Computed values

Within r2SCAN meta-GGA, CaMgPt2 (space group Pmmm, #47) is found to have a plasma energy of 6.26 eV, a root-mean-square Fermi velocity of 10.6 ×10⁵ m/s, an interconnect figure of merit ρλ of 13.9 ×10⁻¹⁶ Ω m², a smallest intraband plasma frequency of 5.21 eV, a largest principal value of ω_p of 7.19 eV and a ρλ along the most favorable axis of 10.8 ×10⁻¹⁶ Ω m².
Within r2SCAN meta-GGA, Pd2AuSn4 (space group R-3m, #166) is found to have a plasma energy of 6.05 eV, a root-mean-square Fermi velocity of 9.41 ×10⁵ m/s, an interconnect figure of merit ρλ of 13.4 ×10⁻¹⁶ Ω m², a smallest intraband plasma frequency of 5.05 eV, a largest principal value of ω_p of 6.49 eV and a ρλ along the most favorable axis of 11.8 ×10⁻¹⁶ Ω m².
Within r2SCAN meta-GGA, Hf4BSe5 (space group C2/m, #12) is found to have a plasma energy of 2.67 eV, a root-mean-square Fermi velocity of 4.83 ×10⁵ m/s, an interconnect figure of merit ρλ of 35.8 ×10⁻¹⁶ Ω m², a smallest intraband plasma frequency of 1.94 eV, a largest principal value of ω_p of 3.49 eV and a ρλ along the most favorable axis of 22.6 ×10⁻¹⁶ Ω m².
Within r2SCAN meta-GGA, Y2PdZn (space group P4/mmm, #123) is found to have a plasma energy of 4.90 eV, a root-mean-square Fermi velocity of 5.81 ×10⁵ m/s, an interconnect figure of merit ρλ of 12.4 ×10⁻¹⁶ Ω m², a smallest intraband plasma frequency of 4.65 eV, a largest principal value of ω_p of 5.37 eV and a ρλ along the most favorable axis of 9.83 ×10⁻¹⁶ Ω m².